Formula; Symmetry; Functional; Minimum tungsten–iodine bond distance d_min [Å]; Minimum cesium–iodine bond distance d_min [Å]
Cs₂WI₆; Fm3̄m; r²SCAN+U+rVV10; 2.78; 4.06